[DFT (PBEsol)] KNi2Se2 (I4/mmm), (100) surface, 3.9 Å film: surface energy = 0.4 J/m2
[DFT (PBE)] (100)-oriented Ge2 Hf1 Si2 Ti1 surface (C2, No. 5), 4.4 Å thick film (remark: doubtful: it includes the strain energy of another functional's geometry): surface energy = 1.3 J/m2
[rev-vdW-DF2] Mo4SeTe7 (P3m1), neutral Mo vacancy (site 4 of 4), 36-atom cell: computed gap between filled and empty levels = 0.000 eV
[revPBE] (111)-oriented Ca1 Cd3 surface (Pm-3m, No. 221), 7.9 Å thick film: computed band gap = 0.0 eV